Simulation summary

* SiO2 glass, one Cl2 molecule, at the transition state in the bottleneck of one simulation cell, within a ring of 8 Si and 8 O, centered 2.08 Å from the nearest atom of the unperturbed glass, shortest contact Cl···O 2.78 Å: r2SCAN+rVV10 (remark: a learned potential made the glass) highest harmonic eigenfrequency of the guest with the glass immobilised 540 cm-1, guest harm. vib. freq. (2nd highest, glass fixed) 250 cm-1, 3rd highest harmonic frequency of the guest (host atoms fixed) 170 cm-1, 4th highest guest harmonic frequency in the frozen-host approximation 160 cm-1, 5th highest guest harmonic frequency in the frozen-host approximation 150 cm-1
* SiN:H (amorphous, H content 20 at.%, model Si44N62H26), one HF molecule, static structure, most stable location in one simulation box, center-to-nearest-atom distance in undisturbed glass: 1.92 Å, shortest contact: H···N 1.45 Å: r2SCAN+rVV10 (remark: the glass is a bond-switching model; for the intact gas, which may also react with the glass) highest harmonic eigenfrequency of the guest with the glass immobilised 1880 cm-1, guest harm. vib. freq. (2nd highest, glass fixed) 1160 cm-1, 3rd highest harmonic frequency of the guest (host atoms fixed) 1140 cm-1, 4th highest guest harmonic frequency in the frozen-host approximation 330 cm-1, 5th highest guest harmonic frequency in the frozen-host approximation 150 cm-1, 6th highest guest harmonic frequency in the frozen-host approximation 120 cm-1
* organosilicate glass (SiCOH) with CH3/Si = 1 (Si22C22O33H66 model), one NH3 molecule, transition-state geometry, bottleneck of one simulation cell, centered 1.51 Å from the nearest atom of the unperturbed host, shortest guest–host contact 2.10 Å (H···H): r2SCAN+rVV10 (remark: the glass is a bond-switching model; one of the path's saddles is unconfirmed, so the barrier may be too low) highest harmonic eigenfrequency of the guest with the glass immobilised 3570 cm-1, guest harm. vib. freq. (2nd highest, glass fixed) 3560 cm-1, 3rd highest harmonic frequency of the guest (host atoms fixed) 3440 cm-1, 4th highest guest harmonic frequency in the frozen-host approximation 1640 cm-1, 5th highest guest harmonic frequency in the frozen-host approximation 1640 cm-1, 6th highest guest harmonic frequency in the frozen-host approximation 1040 cm-1
* organosilicate glass (SiCOH) with two methyl groups to three Si (modelled as Si27C18O45H54), one CH4 molecule, at one cell's lowest site, centred 2.58 Å from the nearest atom of the undisturbed glass, closest contact H to H 2.34 Å, at rest: r2SCAN+rVV10 (remark: the glass is a bond-switching model) 13th highest guest harmonic frequency in the frozen-host approximation 130 cm-1, 14th highest guest harmonic frequency in the frozen-host approximation 130 cm-1, 15th highest guest harmonic frequency in the frozen-host approximation 80 cm-1